Computed values

hexagonal Cs<sub>2</sub>AgAuTe<sub>2</sub> (P-6m2) was studied in BEEF-vdW, where its mean atomic volume equals 39.9 Å^3/atom.

Within rev-vdW-DF2, trigonal GeGaAsSe (P3m1) is found to have a mean atomic volume of 24.6 Å^3/atom.